First-principles data

[HSE] beta-gallium oxide, silicon atom occupying a gallium lattice site (Si_Ga), in its lowest form at each charge (remark: not checked against measurements): relaxation volume (charge state +1, electron reservoir at the VBM) = -4.5 Å³, Ω_rel for q = +1 with EF at the conduction-band minimum = 2.9 Å³, gradient of formation energy against tensile biaxial strain, (001) plane, charge +1, p-type limit (EF at VBM) = 60 meV/%, first derivative of the defect formation energy with respect to tensile strain, [100] uniaxial stress, q = +1, Fermi level pinned at the top of the valence band = 3 meV/%